DFT results

| Crystal | Case | Functional | Remark | Result |
|---|---|---|---|---|
| gaseous PtCl(CO) | name: carbonylchloroplatinum | PBE0-D3(BJ)//ωB97X-D3(BJ) | not checked against measurements | vertical ionization energy 10.21 eV; adiabatic ionization energy 9.88 eV; vertical electron affinity 3.29 eV; adiabatic electron affinity 3.48 eV; anion vertical detachment energy 3.61 eV |
| gaseous HfH2F | name: fluorodihydridohafnium | CCSD(T)//ωB97X-D3(BJ) | not checked against measurements; a structure keeps a stray imaginary mode | vertical ionization energy 7.92 eV; adiabatic ionization energy 7.44 eV |
| gaseous TaO(OMe)2 | name: dimethoxooxotantalum | ωB97M-V//ωB97X-D3(BJ) | not checked against measurements | vertical ionization energy 7.77 eV; adiabatic ionization energy 7.29 eV; vertical electron affinity 0.89 eV; adiabatic electron affinity 1.02 eV; anion vertical detachment energy 1.14 eV |
| gaseous ZrCp(OH) | name: (cyclopentadienyl)(hydroxo)zirconium | CCSD(T)//ωB97X-D3(BJ) | not checked against measurements | vertical ionization energy 5.89 eV; adiabatic ionization energy 5.86 eV; vertical electron affinity 0.21 eV |
| gaseous AlMe3(OMe2) | name: (dimethyl ether)trimethylaluminium | CCSD(T)//ωB97X-D3(BJ) | not checked against measurements | vertical ionization energy 9.05 eV; adiabatic ionization energy 7.89 eV; adiabatic electron affinity (the anion is in loosely held pieces) 0.67 eV; anion vertical detachment energy (the anion is in loosely held pieces) 4.30 eV |
| gaseous SiMe3(CH2tBu) | name: trimethyl(neopentyl)silane | B2GP-PLYP-D3(BJ)//ωB97X-D3(BJ) | not checked against measurements | vertical ionization energy 9.67 eV; adiabatic ionization energy 8.67 eV |
| gaseous GeF3(OH) | name: trifluoro(hydroxy)germane | ωB97M-V//ωB97X-D3(BJ) | not checked against measurements | vertical ionization energy 13.60 eV; adiabatic ionization energy 12.55 eV; adiabatic electron affinity 1.12 eV; anion vertical detachment energy 3.39 eV |
| gaseous AsH(NH2) | name: amidohydridoarsenic | ωB97M-V//ωB97X-D3(BJ) | not checked against measurements | vertical ionization energy 7.59 eV; adiabatic ionization energy 7.36 eV; vertical electron affinity 0.25 eV; adiabatic electron affinity 0.77 eV; anion vertical detachment energy 1.06 eV |